First-principles data

formula; space group; system; functional; remark; result
VSe; P6_3/mmc, #194; uniaxial strain ε = +1.6% along [1-100]; DFT-LDA; not the ground state; "density of states within about 0.2 eV of the Fermi energy 1.078 states/eV per atom; mean Fermi velocity ⟨vF⟩ 2.228 10⁵ m/s; electron spin polarization in an energy window around EF 63.01 %; largest on-site spin moment 2.763 μB"
Si4GeSn3; P3m1, #156; +0.8% isotropic strain within the (0001) plane; DFT (PBEsol); -; "density of states within about 0.2 eV of the Fermi energy 0.034 states/eV per atom; strain energy 1.424 meV/atom; mean in-plane normal stress in the tension-positive convention 1.164 GPa"
NbWB2; Amm2, #38; -; M06-SX; -; "density of states within about 0.2 eV of the Fermi energy 0.265 states/eV per atom; mean Fermi velocity ⟨vF⟩ 8.276 10⁵ m/s"
TiCu2; Cmcm, #63; -; DFT-LDA; -; density of states within about 0.2 eV of the Fermi energy 0.581 states/eV per atom
RuNiPd4; Amm2, #38; -; r2SCAN meta-GGA; -; "density of states within about 0.2 eV of the Fermi energy 0.825 states/eV per atom; electron spin polarization in an energy window around EF -29.78 %; largest on-site spin moment 1.925 μB"
VTi2Si2C5; P3m1, #156; -; DFT (PBEsol); -; "density of states within about 0.2 eV of the Fermi energy 0.520 states/eV per atom; shear modulus (VRH average) 63.03 GPa; isotropic Young's modulus in the Voigt–Reuss–Hill (VRH) scheme 170.5 GPa; elastic constant C11 330.9 GPa; elastic constant C12 132.7 GPa; elastic constant C13 127.4 GPa"
Ti2GaC MAX phase; P6_3/mmc, #194; +1.5% isotropic strain within the (11-20) plane; DFT (PBEsol); -; "density of states within about 0.2 eV of the Fermi energy 0.336 states/eV per atom; strain energy 5.269 meV/atom; mean in-plane normal stress in the tension-positive convention 4.939 GPa"
Al3Mo2Cu; P4/mmm; -; DFT (PBEsol); -; density of states within about 0.2 eV of the Fermi energy 0.549 states/eV per atom
YbPd2Pt; P4/mmm, #123; +1.6% isotropic strain within the (001) plane; DFT-LDA; doubtful: the average over energy may be far from the value at the Fermi level itself, and can even change the other way; density of states within about 0.2 eV of the Fermi energy 4.905 states/eV per atom
Sc4As3S; Cmmm, #65; lattice fixed to that of Sc4P3S; r²SCAN+D3(BJ); -; density of states within about 0.2 eV of the Fermi energy 0.204 states/eV per atom
Ti2NiSi2; P4/mbm, #127; lattice fixed to that of Ti2IrSi2; r2SCAN meta-GGA; -; density of states within about 0.2 eV of the Fermi energy 0.547 states/eV per atom
bcc Ag; -; pressurized to 7.5 GPa; r²SCAN-L; -; "density of states within about 0.2 eV of the Fermi energy 0.274 states/eV per atom; mean Fermi velocity ⟨vF⟩ 14.01 10⁵ m/s"